| compound | space group | theory | remark | magnetic moment [μB/atom] |
|---|---|---|---|---|
| AlBaNaO$_6$Te | F$\bar{4}$3m | r2SCAN | - | 0.00 |
| AuCrCuO$_5$ | Cmc2$_1$ | r2SCAN+U | - | 0.00 |
| Fr$_3$NaPt$_2$Sb$_4$ | Amm2 | r2SCAN+rVV10 | - | 0.00 |
| AsLa$_4$O$_2$ | Cmcm | r2SCAN+rVV10 | the magnetic order is undecided | 0.10 |
| InN$_4$NbW | C2 | r2SCAN | - | 0.00 |
| Sr2Ge2Si | Cmcm | r2SCAN | - | 0.00 |
| Ba$_2$CuN$_3$Zr | Pnma | r2SCAN | - | 0.00 |
| As$_3$Cr$_2$Y | P2$_1$/m | r2SCAN+rVV10 | - | 0.00 |